Simulation summary

Calculations on Ag2HgGeO4 [C2] with r2SCAN yield a crystallographic density D_x of 7.761 g cm⁻³ and a mean nearest-neighbour distance of 1.951 Å.
Calculations on MgPt2Al [P4/mmm] (uniaxial strain ε = +1% along [001]) with r2SCAN yield a DOS within ~0.2 eV of E_F of 0.253 states/eV per atom, an avg. Fermi velocity v_F of 8.254 10⁵ m/s, an energy relative to the unstrained structure of 0.593 meV per atom and a uniaxial stress (+ tensile, − compressive) of 1.390 GPa.